Calculated properties

r²SCAN+rVV10 run on aminated monoclinic HfO2(001), with 3.8 bridging NH2 and 3.8 bridging OH per nm², F atom (in F2N; bonded to N; F-N 1.44 Å) of reacted NF3 (split into F2N (on N) and F (on Hf)), coverage 0.95 per nm² (remark: the surface is metastable, as it has a lower form; other products may be lower) finished: height above the adsorbate-free surface's top heavy atom = 3.3 Å
r²SCAN+rVV10 run on clean Pd(111) surface, C atom (bonded to O and 2 C, and to Pd of the surface; C-O 1.34 Å, C-C 1.43 to 1.49 Å, C-surface Pd 2.23 Å) of intact adsorbed acetylacetone (enol), adsorbate coverage of 0.95 per nm² finished: height above the adsorbate-free surface's top heavy atom = 2.3 Å
r²SCAN+rVV10 run on bare cubic TaN(100), distorted, Cl atom (bonded to Mo, and to Ta of the surface; Cl-Mo 2.44 Å, Cl-surface Ta 2.41 Å; one of 2 alike) of intact adsorbed MoCl5, coverage 0.65 per nm² (remark: the thin slab distorts; the surface is metastable, as it has a lower form; may be in another magnetic state) finished: height above the adsorbate-free surface's top heavy atom = 1.9 Å
r²SCAN+rVV10 run on bare Ta(110), C atom (bonded to H, 2 C and Hf, and to 3 Ta of the surface) of intact adsorbed HfCp(NMe2)3, coverage 0.81 per nm² (remark: partly dissociated, with a bond stretched by over 18%) finished: height above the adsorbate-free surface's top heavy atom = 2.0 Å
r²SCAN+rVV10 run on clean amorphous Al₂O₃ surface, F atom (in F5W; bonded to W, and to Al of the surface; F-W 2.00 Å, F-surface Al 1.99 Å) of reacted WF6 (split into F5W (on Al and O) and F (on Al)), adsorbate coverage of 0.90 per nm² (remark: one small patch, and a learned potential made the glass; other products may be lower) finished: height above the adsorbate-free surface's top heavy atom = 1.0 Å
r²SCAN+rVV10 run on surface-hydroxylated bixbyite-structured In₂O₃(111) bearing 3.4 bridge-bonded OH per nm², F atom (in F5W; bonded to W; F-W 1.89 Å) of the adsorbed product of the step O-H* + WF6 → O-WF5* + HF, adsorbate coverage of 0.56 per nm² (remark: the product may have lower forms) finished: height above the adsorbate-free surface's top heavy atom = 2.7 Å
r²SCAN+rVV10 run on Si(110), with one H on each top Si atom, O atom (in HO4Ru; bonded to Ru, and to Si of the surface; O-Ru 2.05 Å, O-surface Si 1.61 Å; one of 2 alike) of reacted RuO4 (split into HO3Ru (with H from the slab, on Si) and O (on Si)), coverage 0.80 per nm² (remark: other products may be lower) finished: height above the adsorbate-free surface's top heavy atom = 1.4 Å
r²SCAN+rVV10 run on a-SiO₂ (4.1 F/nm²), N atom (bonded to 2 C and Hf; N-C 1.45 to 1.46 Å, N-Hf 2.09 Å) of intact adsorbed HfCp(NMe2)3, adsorbate coverage of 0.69 per nm² (remark: one small patch, and a learned potential made the glass; the surface is metastable, as it has a lower form) finished: height above the adsorbate-free surface's top heavy atom = 3.5 Å
r²SCAN+rVV10 run on bare hexagonal La₂O₃(0001) surface, F atom (bonded to 3 La of the surface; F-surface La 2.38 to 2.55 Å) of reacted NF3 (split into NO (with O from the slab, on La and O) and 3 × F (on La)), adsorbate coverage of 0.83 per nm² (remark: other products may be lower) finished: height above the adsorbate-free surface's top heavy atom = 0.4 Å